Computed values

LaIrGe3 (I4mm), at 2 GPa by LDA -> near-Fermi-level density of states (DOS, window half-width ≈ 0.2 eV) 0.304 states/eV per atom
MoAg6 (No. 225), ε_[111] = -1.5%, uniaxial by GGA-PBE -> near-Fermi-level density of states (DOS, window half-width ≈ 0.2 eV) 0.468 states/eV per atom, degree of spin polarisation around EF -3.64 %, maximum local spin moment 2.984 Bohr magnetons
SnGe (I-4m2) by GGA-PBE -> near-Fermi-level density of states (DOS, window half-width ≈ 0.2 eV) 0.426 states/eV per atom, Fermi velocity averaged over the Fermi surface 12.57 10⁵ m/s
Ti3Ir3GeSi2 (No. 189) by r²SCAN -> near-Fermi-level density of states (DOS, window half-width ≈ 0.2 eV) 0.591 states/eV per atom
Tl2SbBi (P4/mmm), +1% uniaxial strain along [001] by GGA-PBEsol -> near-Fermi-level density of states (DOS, window half-width ≈ 0.2 eV) 0.509 states/eV per atom, Fermi velocity averaged over the Fermi surface 6.457 10⁵ m/s, strain energy 0.470 meV per atom, applied uniaxial stress (σ > 0 for tension) 0.324 GPa
elemental antimony (Sb) (No. 194) by LDA -> near-Fermi-level density of states (DOS, window half-width ≈ 0.2 eV) 0.645 states/eV per atom, Fermi velocity averaged over the Fermi surface 12.12 10⁵ m/s
L21 Co2FeAl, ε_[001] = +1.5%, uniaxial by PBE+rVV10L (remark: doubtful) -> near-Fermi-level density of states (DOS, window half-width ≈ 0.2 eV) 0.256 states/eV per atom, degree of spin polarisation around EF 68.77 %
Fe2Ni (No. 164), +1.5% biaxial (10-10) strain at constant perpendicular cell length by GGA-PBE -> near-Fermi-level density of states (DOS, window half-width ≈ 0.2 eV) 1.216 states/eV per atom, Fermi velocity averaged over the Fermi surface 2.667 10⁵ m/s, degree of spin polarisation around EF -58.92 %, maximum local spin moment 2.492 Bohr magnetons
A15 trivanadium silicide, +0.5% equibiaxial strain in (111) by GGA-PBEsol -> near-Fermi-level density of states (DOS, window half-width ≈ 0.2 eV) 1.510 states/eV per atom, strain energy 0.527 meV per atom, half-trace of the in-plane stress tensor (compression negative) 1.376 GPa
NbWSi (No. 189) by LDA -> near-Fermi-level density of states (DOS, window half-width ≈ 0.2 eV) 0.390 states/eV per atom
MnPdNi2 (R3m) by GGA-PBEsol (remark: not the ground state) -> near-Fermi-level density of states (DOS, window half-width ≈ 0.2 eV) 1.724 states/eV per atom, Fermi velocity averaged over the Fermi surface 2.093 10⁵ m/s, degree of spin polarisation around EF -4.18 %, maximum local spin moment 1.953 Bohr magnetons
FeB3N4 (No. 187) by GFN1-xTB (tight binding) -> near-Fermi-level density of states (DOS, window half-width ≈ 0.2 eV) 0.139 states/eV per atom, polycrystalline shear modulus in the Voigt-Reuss-Hill approximation 44.96 GPa, polycrystalline Young's modulus (Hill) 120.5 GPa, elastic constant C11 644.3 GPa, elastic constant C12 379.2 GPa, elastic constant C13 6.76 GPa
CoNi2Cu3 (No. 47), -3% strain along the [010] axis, no transverse cell relaxation by LDA (VWN) -> near-Fermi-level density of states (DOS, window half-width ≈ 0.2 eV) 0.835 states/eV per atom, degree of spin polarisation around EF -55.30 %, maximum local spin moment 1.676 Bohr magnetons
Co2PtSi6 (No. 139) by r²SCAN -> near-Fermi-level density of states (DOS, window half-width ≈ 0.2 eV) 0.263 states/eV per atom
NiRu (P4/mmm) by r²SCAN -> near-Fermi-level density of states (DOS, window half-width ≈ 0.2 eV) 1.181 states/eV per atom, Fermi velocity averaged over the Fermi surface 4.282 10⁵ m/s
Nb2Mo2CN3 (No. 10), +2% strain along the [010] axis, no transverse cell relaxation by GGA-PBEsol -> near-Fermi-level density of states (DOS, window half-width ≈ 0.2 eV) 0.274 states/eV per atom, strain energy 8.015 meV per atom, applied uniaxial stress (σ > 0 for tension) 12.18 GPa
ReMoSe4, sheet by GGA-PBEsol -> near-Fermi-level density of states (DOS, window half-width ≈ 0.2 eV) 0.427 states/eV per atom
dimolybdenum nitride (Mo2N) (No. 162) by GGA-PBEsol -> near-Fermi-level density of states (DOS, window half-width ≈ 0.2 eV) 0.629 states/eV per atom
PtAl4 (No. 68) by GGA-PBEsol -> near-Fermi-level density of states (DOS, window half-width ≈ 0.2 eV) 0.327 states/eV per atom
CaCuP (No. 194), ε_[0001] = -3%, uniaxial by revTPSS -> near-Fermi-level density of states (DOS, window half-width ≈ 0.2 eV) 0.116 states/eV per atom
VW2CN2 (Amm2) by r²SCAN -> near-Fermi-level density of states (DOS, window half-width ≈ 0.2 eV) 0.339 states/eV per atom
NiAs-type molybdenum mononitride, +2.25% equibiaxial strain in (10-10) by vdW-DF-cx -> near-Fermi-level density of states (DOS, window half-width ≈ 0.2 eV) 0.526 states/eV per atom, Fermi velocity averaged over the Fermi surface 6.392 10⁵ m/s
AgCuPtSn (No. 216) by WC -> near-Fermi-level density of states (DOS, window half-width ≈ 0.2 eV) 0.331 states/eV per atom, Fermi velocity averaged over the Fermi surface 9.925 10⁵ m/s
Ba2BiTaO6 (P4/mmm) by revTPSS -> near-Fermi-level density of states (DOS, window half-width ≈ 0.2 eV) 0.106 states/eV per atom